Calculated properties

Q: What does PBEsol give for C15 TaV2 (Fd-3m)?
A: The calculated band-gap energy is 0.0 eV.
Measurements on TaV2 (Fd-3m) find a band gap of 0 eV (C-15, a metal, no gap).

Task: estimate the sX-LDA result for Ba₂SrCaS₄ (No. 10) (uniaxial strain ε = +0.75% along [100]).
Answer: calculated band-gap energy 2.5 eV